DFT results

At the r²SCAN+rVV10 level, HfP2S6 (Fdd2) shows a heat of formation of -0.78 eV per atom. According to r2SCAN, L11 PtCu (R-3m) has a heat of formation of -0.18 eV per atom. According to PBE, RhCeGe₂ (#63) has a heat of formation of -0.79 eV per atom. At the r²SCAN+rVV10 level, FeVI (P-3m1) shows a heat of formation of -0.14 eV per atom. According to PBE, CsCa2Au2 (I4/mmm) has a heat of formation of -0.44 eV per atom. According to PBE, calcite-type ScBO3 (R-3c) has a heat of formation of -3.01 eV per atom. At the HSE06 level, LuHCl₂ (#194) shows a heat of formation of -1.86 eV per atom. According to r²SCAN+rVV10, SnGaLiSe₄ (#82) has a heat of formation of -0.76 eV per atom. According to r2SCAN, Fe₂CuNaSe₄ (#8) has a heat of formation of -0.57 eV per atom. According to r2SCAN, Ir₃Th₂Si₅ (#72) has a heat of formation of -1.06 eV per atom. At the r2SCAN level, LaSbOSe2 (P21/m) shows a heat of formation of -1.87 eV per atom. At the HSE06 level, TiLi₂N₂ (#72) shows a heat of formation of -0.99 eV per atom.